Computed values

Within r2SCAN+rVV10, the zinc interstitial (Zn_i) in 1T-hafnium disulfide in P-3m1 is found to have a Bader charge of the Zn atom (defect charge +2) of 1.08 e.
Zinc incorporated on the boron sublattice in cubic BP was studied in r2SCAN (remark: this charge state isn't settled), where its Bader charge of the Zn atom (defect charge 0) equals 0.47 e.
Within r2SCAN, zinc substituting for calcium (ZnCa) in cubic calcium fluoride is found to have a Bader charge of the Zn atom (defect charge 0) of 1.53 e and a Bader charge of the Zn atom (defect charge -2) of 0.19 e.
Within r2SCAN+rVV10, a top Zn atom (originally bonded to 4 F and 1 O) carrying 2 C2H5 (the surface has 2 F fewer) on fluorinated (10-10)-oriented wurtzite ZnO, fluorine areal density 11.9×10¹⁴ cm⁻² (1.34 nm² cell) (remark: a state may be metastable; the surface is metastable, as it has a lower form) is found to have a Bader charge of the Zn atom of 0.86 e, a total Bader charge of the ligands of -0.64 e, an outward displacement of the Zn atom of 1.46 Å and a number of the Zn atom's remaining bonds to the surface of 0.0.